With rigid-ion Morse (force field), we obtain for cubic BaSrTi2O6 (BST 50/50) in Fm-3m (under biaxial strain of -0.75% in the (111) plane) a volume of 12 Å³ per atom. Calculations on tetragonal Ni9Ga3C in P4/mmm with DFT (PBE) yield a volume of 11 Å³ per atom.